Crystal & Space group & Functional & Remark & Result \\
\hline
TaNb14Pd & Cmmm & r2SCAN meta-GGA & - & elastic modulus c11 263 GPa; elastic modulus c12 130 GPa; elastic modulus c13 144 GPa; elastic modulus c22 239 GPa; elastic modulus c23 165 GPa; elastic modulus c33 236 GPa \\
tetragonal Pd12PtAu3 & P4/mmm & r2SCAN meta-GGA & - & elastic modulus c11 221 GPa; elastic modulus c12 160 GPa; elastic modulus c13 163 GPa; elastic modulus c33 218 GPa; elastic modulus c44 70.9 GPa; elastic modulus c66 70.4 GPa \\
tetragonal PdPt2Zn4 & I4/mmm & r2SCAN meta-GGA & elastically unstable & elastic modulus c11 159 GPa; elastic modulus c12 175 GPa; elastic modulus c13 116 GPa; elastic modulus c33 253 GPa; elastic modulus c44 78.3 GPa; elastic modulus c66 102 GPa \\
LiV2(PO4)3 & P21/c & r²SCAN+U & - & elastic modulus c44 54.9 GPa; elastic modulus c55 58.1 GPa; elastic modulus c66 75.4 GPa; elastic modulus c15 7.8 GPa; elastic modulus c25 4.5 GPa; elastic modulus c35 8.3 GPa \\